Compound & Case & Theory & Remark & Free energy of the pre-reaction complex with respect to the isolated reactants at 25 °C [kJ mol⁻¹] & ΔG$_{TS1}$ vs. isolated reactants (Si–F bond making plus 2 H transfers, T = 25 °C) [kJ mol⁻¹] & Relative free energy ΔG of the adduct IM1 at 25 °C (separated reactants taken as zero) [kJ mol⁻¹] & Relative Gibbs energy ΔG of INT2 (bond cleaved, incoming group bound to the central atom, 25 °C, separated reactants as zero) [kJ mol⁻¹] & Relative free energy of TS3 (2 H transfers, 25 °C, isolated reactants = 0) [kJ mol⁻¹] & Relative Gibbs energy of the post-reaction complex (25 °C, separated reactants as zero) [kJ mol⁻¹] \\
\hline
aqueous-phase cleavage of the Si(OH)$_2$-Si backbond by HF on an edge of the H-capped Si10 cage model of Si(100) & 3 further explicit waters, etchant at 1 mol/L, associative path & r2SCAN-D4/SMD//B3LYP-D4 & this method missed its lab check & 10.4 & 49.7 & 47.4 & 36.7 & 30.4 & -84.2 \\